Computed values

With r2SCAN+rVV10//rev-vdW-DF2, we obtain for the decomposition of surface-bound CHOH to surface-bound HCO and hydrogen adatom on Mo(110) (remark: not checked against measurements) a ΔE_r (each adsorbed species calculated separately) of -1.59 eV.
Calculations on a 2-atom Sn cluster on α-cristobalite SiO2(101) with 4.9 F per nm² (unreacted with the surface) with rev-vdW-DF2 (remark: the same calculation in r2SCAN+rVV10 missed its lab check; the flat form isn't level) yield an energy of the heaped or upright form less the flat-lying form of 0.01 eV.
Calculations on an O atom (of a hydroxyl; neighbours Zn at 1.94 Å (which has 4 O), In at 2.11 Å (5 O); H at 0.990 Å; 0.99 Å from the defect) at interstitial H (charge +1; as a hydroxyl; nearest metals Zn at 2.5 Å, In at 2.6 Å, Ga at 2.9 Å, Zn at 2.9 Å and Zn at 3.1 Å) in amorphous InGaZnO4 generated with a cooling rate of 3 K/ps with r2SCAN with half a core hole (remark: such values missed their lab check; a learned potential made the glass; includes a lasting rearrangement of the glass) yield an oxygen K-edge absorption threshold shift ΔE relative to the same atom in the absence of the defect of 1.56 eV and a defect-induced shift of the same atom's O K-edge absorption centroid of 1.40 eV.
With TASK, we obtain for near-interfacial V_O defect with one N atom added, a-Al2O3 on a-InGa3Zn2O8 (0.3 Å into the amorphous InGa3Zn2O8 from interface 1) (remark: one site in one model; a nearby site is lower; a lower state of another sort isn't counted; includes a wider rearrangement of the stack; the same calculation in HSE06 missed its lab check) a (+3/+2) charge transition level above the VBM of amorphous InGa3Zn2O8 of 1.37 eV.
Calculations on a pair of neutral Mg and K atoms in vacuum (lowest electronic state found, relative to the separate atoms) with scalar-relativistic MP2 (remark: not checked against measurements) yield a pair interaction energy at an interatomic distance of 2.6 Å of 1.110 eV, a pair interaction energy at an interatomic distance of 2.8 Å of 0.671 eV, a pair interaction energy at an interatomic distance of 3 Å of 0.385 eV, a pair interaction energy at an interatomic distance of 3.25 Å of 0.174 eV and a pair interaction energy at an interatomic distance of 3.5 Å of 0.067 eV.
With ωB97M(2)//PBE0-D3(BJ), we obtain for the gas-phase reaction Al(C2H5)2Br → Al(C2H5) + CH3CH2Br (remark: not checked against measurements) an enthalpy of reaction at 298 K of 314.5 kJ/mol.
Calculations on H2O adsorbed on fluorinated monoclinic HfO2(001) with 7.6 bridging F per nm² (coverage 0.95 per nm², intact) with RPBE-D3//r2SCAN+rVV10 (remark: not checked against measurements; one of several forms of this termination; the surface is metastable, as it has a lower form) yield an E_ads (negative for stable adsorption) of -1.02 eV.
With RPBE//rev-vdW-DF2, we obtain for the reaction CpH* → (Cp)* + H* on Ni-terminated δ-Ni2Si(100) (axes b < a < c) (remark: not checked against measurements) a ΔE_r (each adsorbed species calculated separately) of 0.46 eV.
With r2SCAN+rVV10//rev-vdW-DF2, we obtain for Ir(cyclo-C(CH2)CHCHCHCH)* → Ir* + cyclo-C(CH2)CHCHCHCH* on Ir(111) (remark: the same calculation in rev-vdW-DF2 missed its lab check) a barrier height from the adsorbed reactant to the transition state of 1.06 eV.
Calculations on gas-phase cleavage of the B⁺–O bond in BO⁺ to give B⁺ and O with ωB97M-V//ωB97X-D3(BJ) (remark: not checked against measurements) yield an energy change on dissociation at 0 K of 3.54 eV.
With HSE06 (partly with r2SCAN force constants) + T-matrix and Boltzmann transport, we obtain for In on the Sn site (InSn) in rutile O2Sn (charge -1, no free-carrier scattering, 1e20 defects/cm³, averaged over directions) (remark: the same calculation in r2SCAN missed its lab check on dopants that give free carriers; the defect's scattering is probably a little low) a phonon thermal conductivity at 300 K with defect-induced force-constant changes but no mass difference of 44.5 W/mK.
With r2SCAN with HSE06 band edges, we obtain for an interstitial B atom (B_{i}) in 4H-CSi (P63mc) (remark: a lower state may be missing; the host's gap may be too narrow) an ε(2+/1+) − E_v of 1.56 eV, an E_c − ε(2+/1+) of 1.58 eV, an ε(1+/1-) − E_v of 2.65 eV and an E_c − ε(1+/1-) of 0.49 eV.